## Rb₄HCl₃ [Cmmm, #65]
DFT-PBEsol results
E_form: -1.53 eV/atom

## HfTiSi₂S₈ [I-4m2, #119], -0.75% axial strain in the [100] direction
DFT-r2SCAN results
E_strain: 0.463 meV atom⁻¹
σ (uniaxial, tension positive): -0.998 GPa